Simulation summary

Task: estimate the DFT (PBEsol) result for one adsorbed Cl atom on an Rh(111) substrate.
Answer: shortest interatomic distance to Rh at the equilibrium adsorption site (lowest in energy) 2.39 Å, elevation above the unadsorbed surface's outermost atom at the energetically lowest site 1.82 Å, Bader charge at the lowest-energy site -0.35 e, adatom local spin magnetic moment, magnitude, by Hirshfeld analysis at the energetically most favourable site 0.00 Bohr magnetons and hcp-site energy referenced to the fcc site 0.094 eV